Simulation summary

compound  symmetry  method  γ_RPA [J/m2]
CaNi3Al2  P6/mmm  RPA on RPBE's orbitals, for r2SCAN's lowest face  1.70
Sc3MgN  Pm-3m  RPA on RPBE's orbitals, for r2SCAN's lowest face  1.32
MgZnO2  R-3m  RPA on RPBE's orbitals, for r2SCAN+rVV10's lowest face  0.92
Ca2NiGa  R3m  RPA on RPBE's orbitals, for r2SCAN's lowest face  0.34
wurtzite gallium(III) phosphide  -  RPA on RPBE's orbitals, for r2SCAN's lowest face  0.93
MgZnS2  P-4m2  RPA on RPBE's orbitals, for r2SCAN+rVV10's lowest face  0.65
antiperovskite Sc3InN  Pm-3m  RPA on RPBE's orbitals, for r2SCAN+rVV10's lowest face  1.57
SrNi2Zn  Pmma  RPA on RPBE's orbitals, for r2SCAN's lowest face  0.59